Compound	Symmetry	System	Theory	Remark	Result
Cd3HgS3Te	R3m	-	r²SCAN+rVV10	-	orientationally averaged effective hole mass (harmonic average) 0.238 m0
GaBP2	P-4m2	+1.6% uniaxial strain along [100]	HSE	-	computed min. direct gap 1.345 eV
PtPdSi4	P4/mmm	at 5 GPa	r²SCAN	-	softest optical mode frequency at q = 0 (negative if unstable) 87.55 1/cm
CuAl6	C2/m	-	LDA	-	volume 15.1 Å³/atom
chalcopyrite CdGeAs2	-	+3% uniaxial strain along [110]	GAM	-	volume 28.0 Å³/atom
Hf4PdPt3Ge4	P-43m	on the lattice of Ti4PdPt3Ge4	PET-MAD-S 1.6 (machine-learned potential)	-	softest optical mode frequency at q = 0 (negative if unstable) 95.10 1/cm
SrCuIn	C2/m	on the lattice of SrAgIn	HISS	-	computed energy gap 0.00 eV
BiCuO2	P63/mmc	-	PET-OMAD-S (machine-learned potential)	without LO-TO splitting	highest phonon wavenumber at q = 0 (without LO–TO splitting) 678 1/cm
Na2SrGeCl6	R3	-	r²SCAN	without LO-TO splitting	highest phonon wavenumber at q = 0 (without LO–TO splitting) 233 1/cm
MoPdGa	P-6m2	-	WC	doubtful: the cell isn't fully relaxed	volume 14.8 Å³/atom
Ta2CuPdAl2	C2/m	-	HISS	-	density of states N(E) averaged over approximately E_F ± 0.2 eV 0.417 states/eV per atom
Pb6CdS7	I4/mmm	-	r²SCAN-L	-	computed energy gap 0.98 eV
La2FeMo3C4	C222	-	GGA-PBEsol	-	E_f 0.03 eV/atom
TaNb3Mo3Pt	Pmmm	-	HSE	-	density of states N(E) averaged over approximately E_F ± 0.4 eV 0.509 states/eV per atom; max. Γ phonon freq. (computed cell) 265.2 1/cm; energy relative to the composition-weighted average of Nb4Mo3Pt and Ta4Mo3Pt in their Pmmm forms -1.040 meV per atom
SrCaSb4	P-1	-	HISS	doubtful: it relaxed to a cell whose proportions differ from the given one's by over 8%	energy relative to the composition-weighted average of SrSb2 and CaSb2 in their P21/m forms 7.535 meV per atom
RuSbAs	Pmn21	-	HSE12	doubtful	orientationally averaged effective hole mass (harmonic average) 0.419 m0